Q: What does vdW-DF-cx give for monoclinic TlCl₂Br (space group Cm)?
A: The formation energy is -0.87 eV per atom.

Q: What does DFT (LDA) give for Fr2CsAgF6 (space group Fm-3m) (remark: doubtful: it includes the strain energy of another functional's geometry)?
A: The formation energy is -2.23 eV per atom.

Task: estimate the SevenNet-l3i5 (machine-learned potential) result for orthorhombic CdAsP (space group I2₁2₁2₁).
Answer: formation energy -0.09 eV per atom

Task: estimate the MACE-MPA-0 (machine-learned potential) result for monoclinic Sc₂Si₂S₇ (space group C2/m).
Answer: formation energy -1.04 eV per atom

Q: What does hybrid DFT (HSE06) give for trigonal Ru₂CuAl₉ (space group P3̄m1)?
A: The formation energy is -0.33 eV per atom.

Q: What does BEEF-vdW give for orthorhombic Cs₂Pb₂I₄ClBr (space group Amm2)?
A: The formation energy is -1.37 eV per atom.

Q: What does DFT (r2SCAN) give for orthorhombic Zr₂GaP (space group Cmcm)?
A: The formation energy is -1.15 eV per atom.

Task: estimate the DFT (r2SCAN) result for trigonal Sr₃S₂Se (space group P3̄m1).
Answer: formation energy -2.43 eV per atom

Task: estimate the hybrid DFT (HSE06) result for CuHg2GaTeSe2S (space group P1).
Answer: formation energy -0.42 eV per atom

Task: estimate the PET-OMAD-S (machine-learned potential) result for TiRuC (space group Pmn21).
Answer: formation energy -0.48 eV per atom

Q: What does DFT (r2SCAN) give for Cu2Si (space group R-3m)?
A: The formation energy is 0.04 eV per atom.

Task: estimate the DFT (r2SCAN) result for orthorhombic Ga₅PAs₂Sb₂ (space group Imm2).
Answer: formation energy -0.34 eV per atom

Q: What does DFT (r2SCAN) give for trigonal Zn₆SeS₅ (space group P31m)?
A: The formation energy is -0.97 eV per atom.

Q: What does PET-OMAD-S (machine-learned potential) give for tetragonal ordered SrS₀.₅Se₀.₅ (space group P4/mmm)?
A: The formation energy is -2.13 eV per atom.

Task: estimate the mBEEF result for CrCo2Ni2 (space group C2/m) (remark: doubtful: it includes the strain energy of another functional's geometry).
Answer: formation energy 0.13 eV per atom

Task: estimate the DFT (LDA) result for trigonal Rb₂KAt₃ (space group P3̄m1).
Answer: formation energy -1.53 eV per atom

Q: What does hybrid DFT (HSE06) give for orthorhombic HfS₂ (space group Pbca) (remark: doubtful: it includes the strain energy of another functional's geometry)?
A: The formation energy is -1.63 eV per atom.

Task: estimate the rVV10 result for monoclinic V₂PtS₄Se₂ (space group C2/m).
Answer: formation energy -0.71 eV per atom

Q: What does WC give for hexagonal Na₂AgAuTe₂ (space group P6̄m2)?
A: The formation energy is -0.50 eV per atom.

Q: What does DFT-PBEsol give for rhombohedral LaGaO₃?
A: The formation energy is -2.77 eV per atom.

Task: estimate the DFT-PBEsol result for tetragonal AgCuSn (space group I4mm).
Answer: formation energy 0.07 eV per atom

Task: estimate the DFT-PBEsol result for Na2AlGaSe4 (space group I-42m).
Answer: formation energy -0.92 eV per atom

Task: estimate the DFT (r2SCAN) result for rhombohedral Sc₂InAlN₄ (space group R3̄m).
Answer: formation energy -1.37 eV per atom

Q: What does PET-OMat-S (machine-learned potential) give for orthorhombic ZrNbCN (space group Pmma)?
A: The formation energy is -1.07 eV per atom.